α-PbO2-type TiO2 with 1 Zn and 2 Ta both substituting for Ti per 16 formula units, lowest arrangement found, stress-free / GGA-PBEsol (remark: the same calculation in r2SCAN+rVV10 missed its lab check; the rutile cell can't hold a distortion that may lower it; these methods wrongly put other TiO2 phases below rutile; the α-PbO2-type cell's phonons weren't tested) / ΔE vs. rutile -21.6 meV per formula unit
reaction of WH2(CH3)4 with H2 to form WH3(CH3)3 and CH4 in the gas phase / ωB97M-V//ωB97X-D3(BJ) (remark: this method missed its lab check on transition metals' reaction enthalpies) / ΔH_rxn at 298 K -74.1 kJ mol⁻¹ / reaction free energy ΔG at 100 °C and 1 bar -79.5 kJ mol⁻¹ / reaction free energy ΔG at 200 °C and 1 bar -80.7 kJ mol⁻¹ / reaction free energy ΔG at 300 °C and 1 bar -81.5 kJ mol⁻¹ / reaction free energy ΔG at 400 °C and 1 bar -82.0 kJ mol⁻¹
indium(III) phosphide (InP) (F-43m), silicon on the indium sublattice at the In-core Lomer dislocation, Burgers vector 1/2⟨110⟩, line along ⟨110⟩, glide plane (001), core structure: 5/7 ring, one defect per 16.7 Å of line / r²SCAN (remark: this method missed its lab check in Si; includes the potential of a charged line, which depends on the cell; the crystal between the cell's cores is strongly sheared) / binding energy to the dislocation in charge state +1 (positive = attractive) 1.44 eV
tantalum metal (Ta) (Im-3m), substitutional Cr solute on the Ta site at a coherent (112) twin boundary, after sliding sideways from the ideal structure / r²SCAN / chromium Bader net charge at the nearest site to the fault plane -0.02 e / d_NN(Cr), site closest to fault plane 2.786 Å / Bader charge of Cr far from the fault -0.07 e / Cr nearest-neighbour distance far from the fault plane 2.828 Å / relaxation volume Ω_rel in the bulk-like region distant from the fault -4.2 Å^3
amorphous-phase GeSe2, reaction Se-Se + CH3OH → Se-OCH3 + H-Se of one molecule with one Se-Se bond, at one 2.31 Å bond picked for a low product, with the attacked Se bonded to 1 Se and 1 Ge, and the leaving Se to 1 Se and 1 Ge at an angle of 108° to the bond, in the product / r2SCAN+rVV10 (remark: a learned potential made the glass) / Bader charge on Se at the site of attack 0.20 e / AIM charge on the departing selenium atom -0.13 e / Bader charge of the oxygen from the molecule -1.00 e / net Bader charge on the transferring H -0.05 e
gas-phase dissociative ionization e⁻ + Mo(NtBu)(NMe2) → Mo(NtBu) + NMe2⁺ (rearranged) + 2 e⁻ / B2GP-PLYP-D3(BJ)//ωB97X-D3(BJ) (remark: not checked against measurements; a ground state's spin is unsure; spin-contaminated) / reaction threshold energy from thermochemistry at 0 K 9.40 eV
h-BN (monolayer, free-standing), defect: Zr_B / r2SCAN+rVV10 (remark: the electrons may not be bound; such values missed their lab check) / transition level ε(-/0) measured from the VBM 4.83 eV / ε(0/-1) vs. vacuum -1.21 eV
diniobium nitride (Nb2N) (P-31m), Cr diffusing by the vacancy mechanism, on Nb's site, paired with a vacancy of Nb / RPBE on r2SCAN geometries (remark: not checked against measurements) / binding energy of the solute–vacancy pair (positive values mean binding) 0.27 eV
ditantalum silicide (Ta2Si) (I4/mcm), suspended 0.65 nm diameter [110]-oriented nanowire, 18 atoms per repeat, as Ta12Si6 / RPBE on rescaled r2SCAN geometries / maximum atomic magnetic moment 0.22 μB / minimum atomic magnetic moment m_min (negative when opposite to the largest moment) -0.22 μB / net total of the atom-resolved magnetic moments (18-atom cell) 0.00 μB
zinc-blende GaP (F-43m), P on Ga's site, net spin 1 μB at charge +1 and 0 μB at charge 0 / HISS / ΔQ (+1/0) 6.64 amu^½ Å / maximum atomic displacement between charge states +1 and 0 1.07 Å
copper (Cu) (Fm-3m), ordered alloy formed by replacing 1 out of every 16 Cu atoms with In, neutral Cu15In cell of symmetry Im-3m / r²SCAN (remark: good to about 1 Å³) / volume change per In atom relative to the pure host 9.9 Å^3
gas-phase reaction [IrCl(CO)2]2 → 2 IrCl(CO)2 / a collision-limit estimate on PBE0-D3(BJ) (remark: not checked against measurements) / common logarithm of an upper bound on the high-pressure-limit rate constant in s⁻¹ at 200 °C -5.7 / common logarithm of an upper bound on the high-pressure-limit rate constant in s⁻¹ at 300 °C -1.2 / common logarithm of an upper bound on the high-pressure-limit rate constant in s⁻¹ at 400 °C 1.8
purple gold (AuAl2) (Fm-3m), suspended 0.83 nm diameter [100]-oriented nanowire, 18 atoms per repeat, as Al12Au6 / r²SCAN / fraction of bulk bonds broken in the ideal cut (bond cutoff 3.12 Å) 31 % / share of atoms with fewer nearest neighbours than in the bulk (ideal cut) 83 %
single H_Si defect 5.6 Å beneath the Si-terminated ZrSi2(021) surface, axes c < a < b, H sits at the side of the vacancy, whose formation is included / rev-vdW-DF2 (remark: this method missed its lab check on pure metals) / substitution energy of H for Si, H from gaseous ½ H2, Si returned to solid Si 1.59 eV
monoclinic hafnia, Lu–F defect pair (LuHf–FO), charge +1, spin 1/2, on the O site with 3 Hf at a mean 2.08 Å, about C1 symmetry / DD-PBE0 on HSE06 geometries / net spin magnetization summed over all F sites 0.00 electrons / net spin magnetization summed over all Hf sites -0.04 electrons / net spin magnetization summed over all Lu sites 0.00 electrons / net spin magnetization summed over all O sites 1.03 electrons
Cl diffusion along the Σ5 (310)[001] symmetric tilt grain boundary in fcc Rh / RPBE (remark: the same calculation in r2SCAN missed its lab check; may depend on the cell's width) / Q along [001] (formation + migration) 1.24 eV / activation energy in the easiest direction minus the bulk value -1.36 eV / segregation-corrected activation energy difference, Q_gb + E_seg − Q_bulk (easiest direction) -2.81 eV
unsupported 6-cation-layer (100) slab cleaved from ferroelectric o-HfO2 (Pca21), polar axis c, 1×2 cell, bare, doped with 1 Ta for Hf and 1 N for O per 51 Å² cell, dopants in the outermost cation layer / r2SCAN on r2SCAN+rVV10 geometries (remark: not checked against measurements) / Ta incorporation energy (source: monoclinic TaON, sink: monoclinic HfO2) -0.209 eV per Ta / ΔE_vac(doped) − ΔE_vac(undoped) with ΔE_vac taken as dopant-side face minus far face -0.26 eV
gas-phase Ir(hfac)(CO)2 + CH3CH2I oxidative addition yielding Ir(C2H5)(hfac)I(CO)2, hfac: hexafluoroacetylacetonate / ωB97M-V//ωB97X-D3(BJ) (remark: this method missed its lab check on transition metals' reaction enthalpies; the path may end in a higher isomer of the product) / ΔH_rxn at 298 K -67.8 kJ mol⁻¹ / reaction free energy ΔG at 100 °C and 1 bar 4.2 kJ mol⁻¹ / reaction free energy ΔG at 200 °C and 1 bar 24.4 kJ mol⁻¹ / reaction free energy ΔG at 300 °C and 1 bar 44.5 kJ mol⁻¹ / reaction free energy ΔG at 400 °C and 1 bar 64.5 kJ mol⁻¹
a-GaZnO (Ga:Zn = 1:5), O atom (bonded to 4 Zn; 2.88 Å from the defect) at interstitial H (charge -1; as H on metal; nearest metals Zn at 1.6 Å, Zn at 1.7 Å, Ga at 3.3 Å, Zn at 3.4 Å and Zn at 3.5 Å) / r²SCAN (remark: not checked against measurements; a learned potential made the glass; usually not the lowest form at this charge; includes a lasting rearrangement of the glass; without the cell's charged background, about 0.2 eV higher per unit of positive charge; with the core hole its sign may differ) / initial-state O 1s core-level shift (CLS) from the mean O binding energy in the defect-free film -0.47 eV / initial-state ΔBE(O 1s) vs. the same atom without the defect -0.34 eV
the gas-phase protolysis Ti(N(CH3)2)2Cl2 + HI → Ti(N(CH3)2)2ClI + HCl / transition-state theory with Eckart tunneling on PBE0-D3(BJ)//ωB97X-D3(BJ) (remark: the same calculation in ωB97M-V missed its lab check on rates) / log₁₀[k_∞(100 °C)/(cm³ molec⁻¹ s⁻¹)] -18.2 / log₁₀[k_∞(200 °C)/(cm³ molec⁻¹ s⁻¹)] -17.3 / log₁₀[k_∞(300 °C)/(cm³ molec⁻¹ s⁻¹)] -16.7 / log₁₀[k_∞(400 °C)/(cm³ molec⁻¹ s⁻¹)] -16.2
C (Fd-3m), Se on C's site, net spin 0 μB at charge 0 and 1 μB at charge -1, in a metastable form at charge 0 / HSE (remark: such values missed their lab check) / luminescence band width at 0 K for capture of a hole by the defect with charge -1 0.28 eV
nickel monoaluminide (NiAl) (Pm-3m), Cu-O complex (substitutional Cu and off-center substitutional O on two Ni sites), CsCl type structure, 108-site supercell, 4.94 Å apart, on lattice sites 4.05 Å apart, sharing no host neighbours, O beside 4 Al and 1 Ni / PBEsol on rescaled r2SCAN geometries (remark: not checked against measurements; may include binding to the vacancy beside O) / E_bind (> 0 attractive, < 0 repulsive) 0.009 eV
amorphous InGaZnO4 with an amorphous SiO2 overlayer (model #2), Ga atom (bonded to 5 O at 1.85 to 2.13 Å; 2.7 Å from the defect's centre; 4.3 Å into the amorphous InGaZnO4 from the interface) at an O vacancy with added F (charge +1; 1.9 Å into the amorphous InGaZnO4 from the interface) in a stack / HSE (remark: one small model of the interface) / q_IAO(Ga) in the ground state 1.05 e
a-InZnO (In:Zn = 1:5), hydroxyl's O at an O vacancy holding two H (charge +2) / HSE06 ΔSCF on r2SCAN geometries (remark: a learned potential made the glass; some sites include a lasting rearrangement of the glass) / O 1s XPS BE shift variability between sites (1 SD, n = 6) 0.49 eV